[rev-vdW-DF2] black P: nearest-neighbor P-P distance = 2.240 Å
[rev-vdW-DF2] PdP3 [Im-3, No. 204]: nearest-neighbor P-P distance = 2.226 Å, closest P-Pd contact = 2.439 Å
[rev-vdW-DF2] Ta2P [Pnnm, No. 58]: nearest-neighbor P-P distance = 3.325 Å, closest P-Ta contact = 2.488 Å, nearest-neighbor Ta-Ta distance = 2.870 Å